Calculations on HfPdGa (space group No. 187) with HSE yield a formation energy of -0.77 eV per atom.